Computed values

* gaseous AsMe2(OiPr), name: isopropoxydimethylarsine: ωB97X-D3(BJ) Hirshfeld charge of the arsenic atom 0.25 e, sum of Hirshfeld atomic charges within each CH3 ligand -0.04 e, Hirshfeld charge of the isopropoxy group -0.17 e